Ca1 Cu2 Zr1 in P4/mmm, #123
functional: r²SCAN
antiferromagnetic-to-paramagnetic transition temperature: 45 K
mean-field ordering temperature: 84 K
paramagnetic Curie temperature θ_p: 77 K
maximum spin-wave velocity: 4.8 km/s

bixbyite In2O3 in Ia-3, S on O's site, in the growth that favours it most
functional: r2SCAN with HSE06 band edges
remark: further charges may be stable
defect formation energy with E_F halfway between the VBM and CBM: 1.18 eV

Fe2 Ir1 Ni2 in C2/m, #12, iridium-193 Mössbauer spectra
functional: r²SCAN
Ir quadrupole splitting: -0.83 mm/s
V_zz at the Ir nucleus: -5.13 ×10²¹ V/m²
Ir quadrupolar asymmetry parameter η_Q: 0.54

film of tetragonal MgH2(101) on zircon-type NbBO4(110)
functional: r2SCAN+rVV10
interface dipole: -2.04 eV